DFT results

Compound & Space group & System & Theory & Remark & Result \\
\hline
alpha-Ga$_{4}$GeO$_{8}$ & C2/m & P$_{O}$ defect (next to 1 Ga and 2 Ge), site fraction 1/24 & r²SCAN+rVV10 & - & net spin magnetic moment per cell 1 Bohr magnetons; largest atomic spin magnetic moment 0.437 Bohr magnetons \\
Ni$_{3}$Mg$_{2}$O$_{8}$ & C2/m & S$_{O}$ defect (next to 1 Mg and 2 Ni), site fraction 1/16 & SCAN+rVV10 & - & net spin magnetic moment per cell 2 Bohr magnetons; largest atomic spin magnetic moment 0.853 Bohr magnetons \\
Ga$_{8}$Se$_{5}$S$_{3}$ & P3m1 & Zn$_{Ga}$ defect (site 2 of 8), site fraction 1/24 & r²SCAN+D3(BJ) & doubtful & net spin magnetic moment per cell 0.125 Bohr magnetons; largest atomic spin magnetic moment 0.014 Bohr magnetons \\
ScInGaN3 & P3m1 & neutral Ga vacancy (site 1 of 2), 36-atom cell & r2SCAN & - & net spin magnetic moment per cell 3 Bohr magnetons; largest atomic spin magnetic moment 0.648 Bohr magnetons \\
W2MoVTe8 & P3m1 & Sb substituting for Te (site 3 of 8), 1 in 24 & SCAN+rVV10 & - & net spin magnetic moment per cell 4 Bohr magnetons; largest atomic spin magnetic moment 1.446 Bohr magnetons \\
Y$_{2}$S$_{2}$Se & Immm & P$_{S}$ defect, site fraction 1/14 & HSE06+SOC & - & net spin magnetic moment per cell 0.994 Bohr magnetons; largest atomic spin magnetic moment 0.312 Bohr magnetons; largest single-atom μ$_{orb}$ (magnitude) 0.001 Bohr magnetons \\
beta-GaS & P6$_{3}$/mmc & Hf$_{Ga}$ defect, site fraction 1/16 & LDA & doubtful & net spin magnetic moment per cell 0.000 Bohr magnetons; largest atomic spin magnetic moment 0.000 Bohr magnetons \\
CrSbSe$_{3}$ & Pnma & Hg$_{Sb}$ defect, site fraction 1/8 & r²SCAN+rVV10 & - & net spin magnetic moment per cell 23 Bohr magnetons; largest atomic spin magnetic moment 3.046 Bohr magnetons \\